Simulation summary

HSE06 gives near-interface oxygen vacancy in a-Al₂O₃/a-InGaZnO₄ (at a depth of 2.5 Å in amorphous InGaZnO₄ from interface 2) (remark: one site in one model; one charge is only metastable; the defect moves or rebonds away from this site; a lower state of another sort isn't counted; a nearby site is lower; a lower structure may be missing; this method missed its lab check) a transition level above valence band of amorphous InGaZnO4 (+2/+1) of 4.59 eV.
TASK gives O vacancy with 2 added F atoms near the amorphous SiO₂/amorphous InGaZnO₄ interface (at a depth of 0.3 Å in amorphous SiO₂ from interface 1) (remark: one site in one model; one charge is only metastable; its depth differs with its charge; the same calculation in HSE06 missed its lab check) a transition level above valence band of amorphous InGaZnO4 (+1/0) of -0.45 eV.